Computed values

- [Ir(H2O)6]³⁺ + C2H3N3 ⇌ [Ir(C2H3N3)(H2O)5]³⁺ + H2O in water, ligand, in any protonation state: 1,2,4-triazole: LC-ωPBE-D3(BJ)/SMD//B3LYP-D4 with no outer waters (remark: the same calculation in ωB97M-V/SMD missed its lab check; the method's mean absolute error on like measurements is 10.4 log units) log10 of the binding constant at 25 °C 12.6
- Ru in P63/mmc, substitutional Al-S pair (both on Ru sites), 96-site supercell, 3.02 Å apart, on lattice sites 2.65 Å apart, sharing 2 host neighbours: r2SCAN meta-GGA shortest S-Ru distance 2.35 Å, displacement of S off the lattice site 0.49 Å
- amorphous Sc2O3, one N2 molecule, at one cell's lowest site, centred 1.81 Å from the nearest atom of the undisturbed glass, closest contact N to Sc 2.25 Å: PBE0-D3(BJ) on r2SCAN+rVV10 geometries (remark: not checked against measurements; a learned potential made the glass; bonds of the glass change; for the intact gas, which may also react with the glass) solution energy (from the free gas, negative if bound) 2.41 eV
- rutile SnO2 in P42/mnm, Nb–vacancy complex (Nb_{Sn}–Vac_{Sn}), charge -2, spin 1/2, about C1 symmetry, nucleus: Sn with 6 O at 2.06 to 2.07 Å, 3.56 Å from the atom with the most spin: r2SCAN on HSE06 geometries (remark: the isotropic part lacks core polarization) isotropic ¹¹⁹Sn hyperfine coupling a 33.3 MHz, axial ¹¹⁹Sn hyperfine coupling b (A∥ = a + 2b) -1.03 MHz
- Sr atom dissolved interstitially in amorphous HfO2, charge +2, mean over cells' lowest sites: r2SCAN meta-GGA (remark: a learned potential made the glass) Bader charge of Sr 1.60 e, net spin moment 0.0 μB
- fourth transition state in the aqueous cleavage of the Si-O bond of SiF3-OTi(OH)3 (a cluster model of a silicate of Ti) by water (helped by H3PO4), 3 further explicit waters, etchant at 1 mol/L, associative path; at this point: Si-O breaks and H transfer: B3LYP-D4/C-PCM Si-O distance (bond to the leaving group) 2.363 Å, magnitude of the imaginary frequency 97 cm-1
- polar orthorhombic (Pca21) Hf0.5Zr0.5O2 with N on 1.56% of the anion sites and F on 1.56% of the anion sites, stress-free, one quasi-random Hf16Zr16O62NF cell, uniform polarization reversal through the tetragonal structure: r2SCAN+rVV10 (remark: not checked against measurements) switching barrier 63.9 meV per formula unit, energy of the reversed state relative to the start, with the dopants left in place 2.2 meV per formula unit, spontaneous polarization (half the charge switched along c) 52.1 μC/cm²
- β-Si3N4, B–Ti complex (B_{Si}–Ti_{Si}), charge 0, spin 1/2, about Cs symmetry, nucleus: B with 4 N at 1.57 to 1.63 Å, part of the defect, 1.63 Å from the atom with the most spin: r2SCAN on HSE06 geometries (remark: in a test radical the isotropic part was over 25% off the all-electron value) isotropic ¹¹B hyperfine coupling a -18.1 MHz, axial ¹¹B hyperfine coupling b (A∥ = a + 2b) 1.67 MHz
- HfSiO4 in I41/amd, interstitial Mn: HSE06 hybrid DFT (remark: a lower state may be missing; this method missed its lab check) highest stable charge 4 e, lowest stable charge -3 e
- initially bare GaAs(110), after adsorbing 26.6 O per nm², 1.35 nm² cell: HSE06//r2SCAN+rVV10 (remark: a rebuilt layer, which a real surface needn't reach; r2SCAN+rVV10 missed its lab check on level shifts) highest occupied level of the slab's upper half (relative to vacuum) -5.65 eV, lowest unoccupied level of the slab's upper half (relative to vacuum) -3.42 eV
- tetragonal BaTiO3, Ti-site Ag: r2SCAN with HSE06 band edges (remark: the perfect host is probably unstable at 0 K; less sure for a partly filled d or f shell; the host's gap is unsure) transition level above valence band (-1/-2) 1.32 eV, transition level below conduction band (-1/-2) 1.99 eV, transition level above valence band (-2/-3) 1.97 eV, transition level below conduction band (-2/-3) 1.33 eV
- cubic diamond (C), substitutional S, charge -1, spin 1/2, about C2v symmetry, nucleus: C with 3 C at 1.44 to 1.54 Å and 1 S at 1.71 Å, 1.71 Å from the atom with the most spin, mean of 2 alike: HSE06 hybrid DFT (remark: probably depends on the cell's size) principal ¹³C hyperfine value (smallest in size) 3.74 MHz, principal ¹³C hyperfine value (middle in size) 6.58 MHz, principal ¹³C hyperfine value (largest in size) 9.80 MHz, core-polarization part of the isotropic ¹³C hyperfine coupling -1.26 MHz
- CH2 adsorbed on Rh(111) precovered with 1.9 (Cp) per nm², 1.57 nm² cell: optB88-vdW//rev-vdW-DF2 (remark: the same calculation in rev-vdW-DF2 missed its lab check on clean surfaces; the clean surface's cell may differ in width) change in adsorption energy from the clean surface (positive if weaker) 0.09 eV
- amorphous 3:2:1 indium-gallium-zinc oxide, O atom (bonded to 3 In at 2.06 to 2.15 Å), defect-free, quenched sample 8: r2SCAN with semicore states (remark: such values missed their lab check; a learned potential made the glass) quadrupole coupling C_Q of ¹⁷O -4.41 MHz
- a bilayer of α-In2Se3-type Al2Se3 (fourfold side up) on α-In2Se3-type Al2Se3 (fourfold side down) in AbBcA AbCcA stacking, sites lettered from the bottom, anions in capitals: HSE06-D3(BJ) on r2SCAN+rVV10 geometries (remark: not checked against measurements; sensitive to the layer spacing, which this method didn't relax) energy relative to AbBcA BcAaB stacking 112.57 meV per unit cell
- the gas-phase oxidative addition Cu(hfac) + SiH2Cl2 → Cu(SiH2Cl)(hfac)Cl, hfac: hexafluoroacetylacetonate: r2SCAN-D4//ωB97X-D3(BJ) (remark: the same calculation in ωB97M-V missed its lab check on activation energies) activation enthalpy at 298 K (from separated reactants, triplet path) 117.9 kJ/mol
- interstitial oxygen near the interfaces of SiO2 with the two polar faces of 4H-SiC (model 3), 1.0 Å into the amorphous SiO2 from interface 1, the Si face, (0001), of 4H-SiC against SiO2, bonded to 2 Si at charge 0, bonded to 2 Si at charge -2: r2SCAN meta-GGA (remark: one site in one model; its rebonding leaves an atom further out short of a bond; the defect moves or rebonds away from this site; the same calculation in HSE06 missed its lab check) effective correlation energy U (charge -1) -1.04 eV
- amorphous form of Ga2O3, O atom (bonded to 3 Ga; 2.91 Å from the defect) at interstitial H (charge -1; as a hydroxyl; nearest metals Ga at 2.4 Å, Ga at 2.6 Å, Ga at 2.8 Å, Ga at 2.8 Å and Ga at 2.9 Å): r2SCAN meta-GGA (remark: such values missed their lab check; a learned potential made the glass; metals trap two of the electrons) quadrupole coupling C_Q of ¹⁷O 6.15 MHz, field-gradient asymmetry η 0.33
- Ru(PF3) adsorbed on Ru/Si-terminated CsCl-type RuSi(110) precovered with 6.2 P per nm², 0.97 nm² cell: rev-vdW-DF2 shortest bond from adsorbate Ru to surface P 2.24 Å, shortest bond from adsorbate Ru to surface Si 2.37 Å, shortest bond from adsorbate Ru to surface Ru 2.90 Å, Ru-P bond length within the adsorbate 2.28 Å, F-P bond length within the adsorbate 1.58 Å
- Na_Ti in a-Ru50Ti50, mean over sites: RPBE on r2SCAN geometries (remark: the same calculation in r2SCAN missed its lab check; a learned potential made the glass; other atoms move most in some hops; some hops don't start from their lowest state; only 1 site gave a value; sites were chosen for an easy hop of the host's atom) activation energy of the vacancy hop relative to Ti's own (barrier difference less binding) -0.92 eV
- reaction Co(Me-amd)2(g) + 2 SiH4(g) → CoSi2(s) + C2H4(g) + C2H2(g) + 4 HCN(g) + 8 H2(g), Me-amd: N,N'-dimethylacetamidinate: r2SCAN+rVV10//rev-vdW-DF2 (remark: this method missed its lab check, putting depositions too far uphill) electronic reaction energy 8.40 eV, reaction free energy with each gas at 1 bar (200 °C) 0.09 eV, reaction free energy with each gas at 1 bar (300 °C) -1.34 eV, reaction free energy with each gas at 1 bar (400 °C) -2.79 eV
- V_Mo near the a-SiO2/1L-MoS2 interface, 3.1 Å into the monolayer MoS2 from interface 1, at a site bonded to 6 S, Fermi level at the VBM of monolayer MoS2, against bcc Mo: r2SCAN+rVV10 (remark: one site in one model; includes a wider rearrangement of the stack; the carrier is trapped on other atoms nearby; a broken-symmetry spin state; not checked against measurements) formation energy (charge -1) 8.18 eV, formation energy (charge -2) 9.43 eV
- transfer of one iodine atom from AlI3* to the surface, leaving AlI2*, on Al3Sc(111) (Al/Sc-terminated, 4.3 preadsorbed N(CH3)2/nm²), 1.16 nm² cell: harmonic transition-state theory on rev-vdW-DF2 (remark: this method missed its lab check on clean surfaces' barriers; the layer rearranges into a higher form than its reference, and a lower one may exist; any barrier to entering the layer is left out; may be too fast, as any rise to the separated fragments isn't counted) log10 of the reaction probability per collision from the gas (300 °C, if the layer doesn't block it) -3.7
- V_N–Cl pair near the SiO2/GaN(1-100) heterointerface, 0.5 Å into the GaN from interface 1: HSE06 hybrid DFT (remark: one site in one model; its depth differs with its charge; this method missed its lab check) isotropic Ga-69 hyperfine coupling of the atom with the most spin (charge state +1) 851.2 MHz